Q: What does r²SCAN give for cubic mercury indium oxide (HgIn$_{2}$O$_{4}$) in Fd-3m?
A: The volume is 14.3 Å³ per atom.